Simulation summary

Q: What does PBEsol on HSE06 geometries give for S on Si's site next to interstitial F in diamond cubic Si (Fd-3m) (charge 0, spin 1/2, about Cs symmetry, nucleus: Si with 1 S at 2.31 Å and 3 Si at 2.33 to 2.36 Å, with the most spin, mean of 2 alike) (remark: probably depends on the cell's size; sensitive to the k-mesh)?
A: The net unpaired spin inside the atomic Voronoi polyhedron is 0.053 electrons.

Q: What does HSE06 hybrid DFT give for a defect pair of a F substitutional on O and a Sr substitutional on Hf in o-HfO₂ (#29) (charge 0, spin 1/2, on the O site with 3 Hf at a mean 2.10 Å, about C1 symmetry, nucleus: Hf with 7 O at 2.03 to 2.27 Å, 3.99 Å from the atom with the most spin) (remark: this charge is never the stable one; the electron may be partly the host's own)?
A: The net unpaired spin inside the atomic Voronoi polyhedron is 0.009 electrons, the spin-up minus spin-down p occupation in the atom's PAW sphere is 0.002 electrons and the d-orbital spin population in the atom's PAW sphere is 0.005 electrons.

Task: estimate the PBEsol on HSE06 geometries result for Sc on Hf's site next to Ti on Hf's site in HfZrO4 (Pc) (polar orthorhombic phase, Hf and Zr in alternate (001) planes, charge 0, spin 1/2, about C1 symmetry, nucleus: Hf with 7 O at 2.02 to 2.41 Å, 4.68 Å from the atom with the most spin) (remark: a lower, rearranged state exists).
Answer: net unpaired spin inside the atomic Voronoi polyhedron 0.001 electrons

Q: What does r²SCAN on HSE06 geometries give for a defect pair of a F substitutional on O and a Si substitutional on La in A-La₂O₃ (charge +1, spin 1/2, on the O site with 6 La at a mean 2.73 Å, about C1 symmetry, nucleus: La with 7 O at 2.33 to 2.77 Å, 6.69 Å from the atom with the most spin) (remark: this charge is never the stable one; the cell is far too small for this state)?
A: The net unpaired spin inside the atomic Voronoi polyhedron is 0.007 electrons.

Q: What does HSE06 hybrid DFT give for a defect pair of an As substitutional on N and a Sc substitutional on Ga in wurtzite GaN (#186) (charge +2, spin 1, about Cs symmetry, nucleus: Sc with 4 N at 2.04 to 2.26 Å, 1 As at 2.52 Å and 3 Ga at 2.73 Å, part of the defect, 2.52 Å from the atom with the most spin)?
A: The net unpaired spin inside the atomic Voronoi polyhedron is -0.006 electrons, the s-projected spin magnetization within the atom's PAW sphere is -0.002 electrons, the spin-up minus spin-down p occupation in the atom's PAW sphere is -0.002 electrons and the d-orbital spin population in the atom's PAW sphere is -0.004 electrons.

Q: What does r²SCAN on HSE06 geometries give for a defect pair of a Cl substitutional on O and a Hf substitutional on Zr in monoclinic ZrO₂ (charge 0, spin 1/2, on the O site with 3 Zr at a mean 2.09 Å, about C1 symmetry, nucleus: Hf with 6 O at 2.03 to 2.34 Å and 1 Cl at 2.42 Å, part of the defect, 4.63 Å from the atom with the most spin)?
A: The net unpaired spin inside the atomic Voronoi polyhedron is 0.001 electrons.

Task: estimate the DD-PBE0 on HSE06 geometries result for Sc on Si's site next to vanadium (V, which isn't a vacancy) on Si's site in 4H-SiC (P63mc) (4H polytype, charge +1, spin 1/2, on the quasi-cubic site of Si and the quasi-cubic site of Si, about C1 symmetry, nucleus: Si with 4 C at 1.86 to 1.88 Å, 1.86 Å from the atom with the most spin, mean of 2 alike).
Answer: net unpaired spin inside the atomic Voronoi polyhedron 0.004 electrons

Q: What does HSE06 hybrid DFT give for a Sn substitutional on Hf in hafnon (HfSiO₄) (charge +1, spin 1/2, about C1 symmetry, nucleus: Si with 4 O at 1.60 to 1.66 Å, 1.66 Å from the atom with the most spin)?
A: The net unpaired spin inside the atomic Voronoi polyhedron is -0.006 electrons, the s-projected spin magnetization within the atom's PAW sphere is -0.003 electrons and the spin-up minus spin-down p occupation in the atom's PAW sphere is -0.007 electrons.

Q: What does HSE06 hybrid DFT give for a substitutional Pt dopant in diamond (C) (charge -2, spin 1, about C3v symmetry, nucleus: Pt with 7 C at 1.89 to 2.52 Å, part of the defect and with the most spin) (remark: the ground state is unsure)?
A: The net unpaired spin inside the atomic Voronoi polyhedron is 0.635 electrons, the s-projected spin magnetization within the atom's PAW sphere is -0.001 electrons, the spin-up minus spin-down p occupation in the atom's PAW sphere is 0.086 electrons and the d-orbital spin population in the atom's PAW sphere is 0.415 electrons.

Q: What does HSE06 hybrid DFT give for a defect pair of a Cd substitutional on In and a Cd substitutional on In in cubic InP (#216) (charge -1, spin 1/2, about C2v symmetry, nucleus: Cd with 4 P at 2.54 to 2.60 Å, part of the defect, 2.6 Å from the atom with the most spin, mean of 2 alike) (remark: probably depends on the cell's size)?
A: The net unpaired spin inside the atomic Voronoi polyhedron is 0.029 electrons, the s-projected spin magnetization within the atom's PAW sphere is -0.005 electrons, the spin-up minus spin-down p occupation in the atom's PAW sphere is 0.015 electrons, the d-orbital spin population in the atom's PAW sphere is 0.013 electrons and the f component of the site's PAW-sphere spin magnetisation is 0.001 electrons.

Task: estimate the r²SCAN on HSE06 geometries result for interstitial H next to interstitial O in cubic Y2O3 (Ia-3) (charge 0, spin 1/2, about C1 symmetry, nucleus: Y with 6 O at 2.25 to 2.30 Å, 4.18 Å from the atom with the most spin) (remark: this charge is never the stable one).
Answer: net unpaired spin inside the atomic Voronoi polyhedron 0.005 electrons

Q: What does PBEsol on HSE06 geometries give for a K substitutional on Zn in wurtzite ZnO (#186) (charge 0, spin 1/2, about Cs symmetry, nucleus: Zn with 4 O at 1.95 to 1.98 Å, 4.67 Å from the atom with the most spin, mean of 2 alike) (remark: another electronic state than HSE06's)?
A: The net unpaired spin inside the atomic Voronoi polyhedron is 0.005 electrons.

Q: What does DD-PBE0 on HSE06 geometries give for In on Ge's site next to a vacancy of Ge in diamond-cubic Ge (Fd-3m) (at the measured lattice, charge -2, spin 1/2, about C2h symmetry, nucleus: Ge with 3 Ge at 2.45 to 2.50 Å and 1 In at 2.86 Å, with the most spin, mean of 4 alike) (remark: probably depends on the cell's size; sensitive to the k-mesh)?
A: The net unpaired spin inside the atomic Voronoi polyhedron is 0.083 electrons.

Task: estimate the DD-PBE0 on HSE06 geometries result for a defect pair of a Mg substitutional on Al and a Ti substitutional on Al in 2H-AlN (charge +1, spin 1/2, about Cs symmetry, nucleus: Ti with 4 N at 1.88 to 1.93 Å, part of the defect, 4.99 Å from the atom with the most spin).
Answer: net unpaired spin inside the atomic Voronoi polyhedron 0.002 electrons

Task: estimate the PBEsol on HSE06 geometries result for a defect pair of a F substitutional on O and an Y substitutional on Al in sapphire (Al₂O₃) (charge 0, spin 1/2, about C1 symmetry, nucleus: F with 2 Al at 1.72 to 1.86 Å and 1 Y at 2.12 Å, part of the defect, 2.12 Å from the atom with the most spin) (remark: this charge is never the stable one).
Answer: net unpaired spin inside the atomic Voronoi polyhedron 0.108 electrons

Task: estimate the HSE06 hybrid DFT result for a Tc substitutional on Sn in rutile SnO₂ (#136) (charge 0, spin 3/2, about D2h symmetry, nucleus: Sn with 6 O at 2.06 to 2.07 Å, 3.19 Å from the atom with the most spin, mean of 2 alike).
Answer: net unpaired spin inside the atomic Voronoi polyhedron 0.011 electrons, s-projected spin magnetization within the atom's PAW sphere 0.011 electrons, spin-up minus spin-down p occupation in the atom's PAW sphere 0.005 electrons, d-orbital spin population in the atom's PAW sphere 0.001 electrons and f component of the site's PAW-sphere spin magnetisation 0.001 electrons

Q: What does DD-PBE0 on HSE06 geometries give for a Tc substitutional on Si in low quartz (SiO₂) (charge -1, spin 2, about C2 symmetry, nucleus: Tc with 4 O at 1.93 to 1.97 Å, part of the defect and with the most spin)?
A: The net unpaired spin inside the atomic Voronoi polyhedron is 3.341 electrons.

Q: What does r²SCAN on HSE06 geometries give for a defect pair of a Zn substitutional on Ga and an As-site vacancy in zinc-blende GaAs (#216) (charge +1, spin 1/2, about Cs symmetry, nucleus: Ga with 4 As at 2.45 to 2.47 Å, 4.04 Å from the atom with the most spin) (remark: this charge is never the stable one)?
A: The net unpaired spin inside the atomic Voronoi polyhedron is 0.018 electrons.

Task: estimate the DD-PBE0 on HSE06 geometries result for F on O's site next to La on Zr's site in ZrSiO4 (I41/amd) (charge -1, spin 1/2, about Cs symmetry, nucleus: La with 7 O at 2.31 to 2.48 Å and 1 F at 2.54 Å, part of the defect, 3.78 Å from the atom with the most spin) (remark: this charge is never the stable one).
Answer: net unpaired spin inside the atomic Voronoi polyhedron 0.000 electrons

Q: What does HSE06 hybrid DFT give for a defect pair of a P-site vacancy and a H interstitial in zinc-blende GaP (charge -1, spin 1/2, about Cs symmetry, nucleus: Ga with 1 H at 1.59 Å and 3 P at 2.35 to 2.38 Å, 3.75 Å from the atom with the most spin)?
A: The net unpaired spin inside the atomic Voronoi polyhedron is 0.035 electrons, the s-projected spin magnetization within the atom's PAW sphere is 0.019 electrons and the spin-up minus spin-down p occupation in the atom's PAW sphere is 0.032 electrons.